WAlO4 (No. 12), point defect Ir_{W}, 1/6 substitution / LDA (remark: doubtful: it includes the strain energy of another functional's geometry) / ΔE_sub: 4.71 eV
AcZn2PN4 (No. 121), neutral point defect V_{Zn}, 32-atom supercell, referenced to the pure elements / GGA-PBEsol / E_f: 2.49 eV
Ga2In3BAsSb5 (No. 25) / PET-OMAD-S (machine-learned potential) / volume per atom: 28.3 Å³ per atom
Sn3PtS5Se3 (No. 6) / LDA / computed maximum gap around the Fermi energy: 0.598 eV / computed E_LUMO − E_HOMO: 0.598 eV